Formula, Space group, Method, Average volume per atom [Å³/atom]
tetragonal ScPt5Sb, #123, HSE06 hybrid DFT, 17